monoclinic HfO2 (P21/c, monoclinic), complex of Lu incorporated on the Hf sublattice and Ti incorporated on the Hf sublattice, charge 0, spin 1/2, about C1 symmetry, nucleus: Lu with 7 O at 2.14 to 2.33 Å, part of the defect, 3.91 Å from the atom with the most spin by PBEsol on HSE06 geometries (remark: the isotropic part lacks core polarization) => isotropic hyperfine constant a_iso of lutetium-175 -3.21 MHz, anisotropic ¹⁷⁵Lu hyperfine constant b (A∥ = a + 2b) -0.01 MHz